First-principles data

When Si-site As (As_Si) in hexagonal YSi₂ in P6/mmm, hexagonal (1 in every 24 substituted) is calculated with PET-MAD-S 1.6 (machine-learned potential), the substitution energy E_sub is 0.0 eV.
When neutral antisite Co on the Zn sublattice (Co_Zn) in tetragonal ZnCo₃ in P4/mmm, tetragonal (32-atom simulation cell) is calculated with GGA-PBEsol, the average displacement of first-nearest-neighbor atoms away from the defect site is -0.033 Å and the max. displacement of host atoms is 0.039 Å.